First-principles data

At the PBEsol level, the band of the antisymmetric deformation of CH3 bonded to N (mixed with the antisymmetric deformation of CH3 bonded to C; 6 modes per cell) at the reacting site after the step Si-H* + Hf(NEtMe)4 → Si-Hf(NEtMe)3* + HNEtMe on Si(100)-(2×1), with one H on each dimer atom (1.2 nm² cell) (remark: the product may have lower forms) shows an intensity-weighted band centre (harmonic) of 1406 cm-1.
At the transition-state theory on ωB97M-V//r²SCAN+rVV10 level, the reaction N-H* + Hf(NEtMe)4 → N-Hf(NEtMe)3* + HNEtMe (Hf(NEtMe)4 = tetrakis(ethylmethylamido)hafnium) on a-Si$_{3}$N$_{4}$ surface bearing 4.3 NH$_{2}$ groups and 4.3 NH groups per nm² (at a gas pressure of 10 Pa, in a 2.33 nm² simulation cell) (remark: r2SCAN+rVV10 missed its lab check on sticking probabilities; its edge-sharing tetrahedra may be unusually reactive; one patch of a glass that a learned potential made; the slab has a lower form) shows an activation energy of the reaction from the adsorbed state, from the local Arrhenius slope at 250 °C of 0.49 eV, a log10[k(250 °C)/s⁻¹] for the adsorbed precursor state reacting of 7.8, a log10 k$_{r}$ (reverse reaction, k$_{r}$ in s⁻¹) at 250 °C of 7.8 and a log10 of the reaction probability at 250 °C of -1.3.